We ran PBEsol on YAlSe3 (space group No. 155) (ε_biax = -3% in the (0001) plane) and found that its a-axis length is 6.588 Å, its unit-cell edge length c is 18.73 Å, its density is 4.993 g/cm3, its ⟨dNN⟩ is 2.601 Å, its smallest first-neighbour distance of aluminum is 2.555 Å and its distance from Al to its farthest first-shell neighbor is 2.597 Å.
We ran PBE+D3(BJ) on TaMoS4 (space group No. 187) and found that its a-axis length is 3.228 Å, its unit-cell edge length c is 11.99 Å, its density is 6.218 g/cm3 and its ⟨dNN⟩ is 2.434 Å.
We ran PBE+U on Cs2Co3O4 (space group No. 15) and found that its a-axis length is 15.84 Å, its unit-cell parameter b is 6.821 Å, its unit-cell edge length c is 5.861 Å and its lattice angle β of the conventional cell is 101.0 degrees.
When FeNiB2 (space group No. 26) is calculated with PBEsol, the a-axis length is 3.039 Å, the unit-cell parameter b is 3.901 Å, the unit-cell edge length c is 5.179 Å, the density is 7.364 g/cm3, the ⟨dNN⟩ is 1.950 Å and the smallest first-neighbour distance of nickel is 2.070 Å.